compound & symmetry & case & theory & remark & result \\
\hline
bixbyite In2O3 & Ia-3 & interstitial O, charge -1, spin 1/2, about C1 symmetry, nucleus: In with 7 O at 2.15 to 2.42 Å, 2.15 Å from the atom with the most spin & r2SCAN on HSE06 geometries & this charge is never the stable one & C$_{Q}$(¹¹⁵In) 148 MHz; local spin population from Voronoi analysis -0.006 electrons \\
InGaZnO4 & P2/m & Ir on Ga's site, Ga and Zn ordered in rows, charge +3, spin 1/2, about Cs symmetry, nucleus: In with 6 O at 2.15 to 2.33 Å, 3.73 Å from the atom with the most spin & HSE & - & C$_{Q}$(¹¹⁵In) 217 MHz; quadrupolar asymmetry parameter η$_{Q}$ 0.49; local spin population from Voronoi analysis -0.001 electrons; net p-electron spin within the atom's projector augmented-wave sphere -0.001 electrons \\